Calculated properties

Formula  Symmetry  System  Functional  Result
Al6GaP4As3  No. 160  -  PET-OMAD-S (machine-learned potential)  elastic constant C44 34.99 GPa; Poisson's ratio (Hill average) 0.276; Vickers hardness (empirical estimate) 6.032 GPa; longitudinal speed of sound in a polycrystal 6.343 km/s; transverse speed of sound in a polycrystal 3.527 km/s; elastic Debye temperature 421.0 K
RbKGe2H6  No. 6  -  r2SCAN meta-GGA  elastic Debye temperature 215.8 K
manganese(II) fluoride  No. 139  -  HSE06 hybrid DFT  net magnetic moment 0.0 μB/atom
Sr2SbTaO6  Fm-3m  at 6 GPa  r2SCAN meta-GGA  density 6.667 g/cm³; mean distance to the nearest neighbour 2.180 Å; shortest distance from Ta to another atom 1.962 Å